First-principles data

According to r²SCAN, Sc$_{2}$MgO [R-3m] has a lowest antisite pair formation energy of 1.32 eV. At the r²SCAN+rVV10 level, the (331) surface of Cu [Fm-3m] shows a work function of 4.53 eV. In the lab, Cu (Fm-3m) shows a work function of 4.48 eV (approximate, photoelectric threshold). According to HSE06+D3, Hg$_{4}$CdS$_{5}$ [P3m1] has a computed min. direct gap of 0.70 eV, a computed band gap in the presence of spin-orbit coupling of 0.67 eV, a density of 7.18 g/cc and an E$_{hull}$ (compound itself excluded from the hull) of 10 meV per atom. According to r²SCAN, La6TaO12 [R-3] has a net magnetic moment μ of 0.05 μB/atom. At the r²SCAN+rVV10 level, the (112) face of CuMgInTe$_{3}$ [Cm] shows a γ$_{surf}$ of 0.48 J m-2. At the r²SCAN+rVV10 level, the (11-23) face of Sc$_{2}$RuZn$_{3}$ [R-3m] shows a γ$_{surf}$ of 1.77 J m-2. At the GW (G0W0 from r²SCAN) level, sphalerite-type CdSe (start: r²SCAN) shows a computed energy band gap of 1.74 eV. In the lab, it shows a band gap of 1.7 eV (zincblende, 300 K). According to r²SCAN, a neutral Mn vacancy in Mn5ZnGa4 [P4/mmm] (Mn-rich) has an E$_{form}$ of 0.86 eV. According to r²SCAN+rVV10, BaYCuSe$_{3}$ [Cmcm] has a mean atomic volume of 25.5 A^3/atom. At the HSE06 level, La$_{8}$V$_{7}$TcO$_{32}$ [P1] (remark: the magnetic order is undecided) shows a net magnetic moment μ of 0.04 μB/atom. According to r²SCAN+rVV10, the (121) face of Tl$_{9}$HoTe$_{6}$ [I4/m] (remark: perhaps lowered by a distortion) has a γ$_{surf}$ of 0.37 J m-2. At the DD-RSH-CAM, as a correction to r²SCAN+rVV10 level, the (001) face of Ba$_{2}$HgO$_{2}$Cl$_{2}$ [C2/m] (against: GaAs) shows an E$_{vac}$ − E$_{VBM}$ (DD-RSH-CAM) of 7.55 eV and a depth of the DD-RSH-CAM conduction band minimum below the vacuum level of 0.75 eV.